{"formula": "Ca5Ge3O11", "sg": "P-1", "xc": "HSE06", "calculated VBM–CBM gap [eV]": 5.19}
{"formula": "AgAlTe2", "sg": "I-42d", "xc": "full matrix elements in PBEsol, on HSE06's bands", "full-matrix-element electron mobility [cm2/V·s]": 1300, "hole mobility μh (full matrix elements) [cm2/V·s]": 180}
{"formula": "Fe8In2Sn", "sg": "C2/m", "xc": "r2SCAN", "largest local moment [μ_B]": 2.84, "saturation magnetization [T]": 1.57, "magnitude of the spin polarisation P at the Fermi energy [%]": 33, "energy by which FM order is favored over the best competing order [meV per magnetic atom]": 64}
{"formula": "Sc2O2S", "sg": "P63/mmc", "xc": "HSE06", "lattice thermal conductivity along the most conductive direction at 300 K from the Boltzmann transport equation with HSE06 [W/m·K]": 16.40}
{"formula": "Sr5Sn2P6", "sg": "Pbam", "xc": "HSE06", "calculated VBM–CBM gap [eV]": 1.02}
{"formula": "Ca3PbTi4O12", "sg": "Pm", "xc": "r2SCAN+rVV10", "modulus of rigidity (G) [GPa]": 85, "E-modulus [GPa]": 218}
{"formula": "Sr2CdP2", "sg": "Cmc21", "xc": "r2SCAN+rVV10", "crystallographic density Dx [g/cc]": 4.35, "E_hull (compound itself excluded from the hull) [meV atom⁻¹]": -65, "cohesive energy [eV/atom]": 3.56}
{"formula": "L1₂-ordered Pt3Ag", "xc": "G0W0 from r2SCAN", "hot-electron lifetime at 2 eV (G0W0) [fs]": 5.6, "electron inelastic mean free path λ at 2 eV in the G0W0 approximation [nm]": 5.2, "electron inelastic mean free path λ at 5 eV in the G0W0 approximation [nm]": 2.9, "τh at 2 eV (G₀W₀) [fs]": 2.4, "inelastic mean free path (IMFP) of 2 eV holes from G₀W₀ [nm]": 1.1}